Calculations on Ca4Ag4Bi3Sb (space group Pm) with r2SCAN+D3(BJ)-ATM yield an energy relative to the composition-weighted average of CaAgSb and CaAgBi in their Pnma forms of 1.678 meV per atom.